First-principles data

| Crystal | Symmetry | Functional | Remark | Enthalpy of formation [eV per atom] |
|---|---|---|---|---|
| Pd₄Cu₂InGa | I4/mmm, tetragonal | DFT (r2SCAN) | - | -0.43 |
| C₈H₂F₄O₄ | C2/m, monoclinic | rVV10 | - | -0.89 |
| MnRhCoGe | F4̄3m, cubic | hybrid DFT (HSE06) | doubtful: it includes the strain energy of another functional's geometry | -0.55 |
| Ir₂RhCo₄Ni | P4/mmm, tetragonal | rVV10 | doubtful | 0.07 |
| TaPtSi | Pnma | DFT (r2SCAN) | - | -0.75 |
| BaFe₂Sb₄O₁₄ | C2/c, monoclinic | DFT (r2SCAN) | doubtful: it includes the strain energy of another functional's geometry | -1.50 |
| Ti₅MoSi₂ | P4̄m2, tetragonal | PET-OMat-S (machine-learned potential) | - | -0.48 |
| CoAu₃Ta₄ | P3̄m1, trigonal | DFT (PBEsol) | - | 0.45 |
| NiAgIr₃ | Cm, monoclinic | DFT (PBEsol) | - | 0.22 |
| ZrNi3Ge2Si2 | Pm | DFT (r2SCAN) | - | -0.34 |
| AgHg₂GaS₂Se₂ | Cm, monoclinic | hybrid DFT (HSE06) | - | -0.38 |
| PdNi₅ | P6̄2m, hexagonal | DFT (r2SCAN) | - | 0.08 |
| Pb7SSe4Te2 | R-3m | MACE-MPA-0 (machine-learned potential) | - | -0.52 |
| Ca2Ni4AgAs3 | P-4m2 | DFT (PBEsol) | - | -0.57 |
| Cd₂SnPbP₃Sb | P1, triclinic | DFT (PBEsol) | - | 0.05 |
| RuBi₂ | Pnnm, orthorhombic | DFT (PBEsol) | - | 0.10 |